{"compound": "orthorhombic calcium selenate", "space_group": "Cmce, No. 64", "method": "the RPA on two polymorphs", "correction by the RPA to the energy above the start [meV per atom]": 0.0, "energy above the start by the RPA [meV per atom]": 0.0, "lowering by the RPA of the energy above the start [meV per atom]": 0.0}
{"compound": "CaIrO3-type magnesium metasilicate", "method": "the RPA on two polymorphs", "correction by the RPA to the energy above the start [meV per atom]": 0.0, "energy above the start by the RPA [meV per atom]": 0.0}
{"compound": "orthorhombic Mg₃MoN₄", "space_group": "Pmn2₁, No. 31", "method": "the RPA on two polymorphs", "correction by the RPA to the energy above the start [meV per atom]": 0.0, "energy above the start by the RPA [meV per atom]": 0.0, "lowering by the RPA of the energy above the start [meV per atom]": 0.0}
{"compound": "tetragonal zirconium dioxide", "method": "the RPA on two polymorphs", "correction by the RPA to the energy above the start [meV per atom]": 0.0, "energy above the start by the RPA [meV per atom]": 0.0}
{"compound": "NiAs-type MgTe", "space_group": "P63/mmc", "method": "the RPA on two polymorphs", "correction by the RPA to the energy above the start [meV per atom]": 0.0, "energy above the start by the RPA [meV per atom]": 0.0}
{"compound": "ilmenite-type MgGeO3", "space_group": "R-3", "method": "the RPA on two polymorphs", "correction by the RPA to the energy above the start [meV per atom]": 0.0, "energy above the start by the RPA [meV per atom]": 0.0}
{"compound": "Al2SiO5", "space_group": "Pnnm", "method": "the RPA on two polymorphs", "correction by the RPA to the energy above the start [meV per atom]": 0.0, "energy above the start by the RPA [meV per atom]": 0.0, "lowering by the RPA of the energy above the start [meV per atom]": 0.0}
{"compound": "rhombohedral FeF3", "space_group": "R-3c", "method": "the RPA on two polymorphs", "correction by the RPA to the energy above the start [meV per atom]": 0.0, "energy above the start by the RPA [meV per atom]": 0.0}
{"compound": "alpha-Bi2O3", "space_group": "P21/c", "method": "the RPA on two polymorphs", "correction by the RPA to the energy above the start [meV per atom]": 0.0, "energy above the start by the RPA [meV per atom]": 0.0}
{"compound": "hexagonal silicon pyrophosphate", "space_group": "P6₃/m, No. 176", "method": "the RPA on two polymorphs", "correction by the RPA to the energy above the start [meV per atom]": 0.0, "energy above the start by the RPA [meV per atom]": 0.0}
{"compound": "zinc-blende ZnO", "method": "the RPA on two polymorphs", "correction by the RPA to the energy above the start [meV per atom]": 0.0, "energy above the start by the RPA [meV per atom]": 0.0, "lowering by the RPA of the energy above the start [meV per atom]": 0.0}
{"compound": "cubic PbTiO3", "space_group": "Pm-3m", "method": "the RPA on two polymorphs", "correction by the RPA to the energy above the start [meV per atom]": 0.0, "energy above the start by the RPA [meV per atom]": 0.0}
{"compound": "monoclinic aluminium phosphate", "space_group": "P2₁, No. 4", "method": "the RPA on two polymorphs", "correction by the RPA to the energy above the start [meV per atom]": 0.0, "energy above the start by the RPA [meV per atom]": 0.0, "lowering by the RPA of the energy above the start [meV per atom]": 0.0}
{"compound": "spinel Dy₂MgS₄", "method": "the RPA on two polymorphs", "correction by the RPA to the energy above the start [meV per atom]": 0.0, "energy above the start by the RPA [meV per atom]": 0.0}
{"compound": "cristobalite-type phosphorus oxynitride", "space_group": "I2₁2₁2₁, No. 24", "method": "the RPA on two polymorphs", "correction by the RPA to the energy above the start [meV per atom]": 0.0, "energy above the start by the RPA [meV per atom]": 0.0, "lowering by the RPA of the energy above the start [meV per atom]": 0.0}
{"compound": "γ-Ca2SiO4", "space_group": "Pnma", "method": "the RPA on two polymorphs", "correction by the RPA to the energy above the start [meV per atom]": 0.0, "energy above the start by the RPA [meV per atom]": 0.0, "lowering by the RPA of the energy above the start [meV per atom]": 0.0}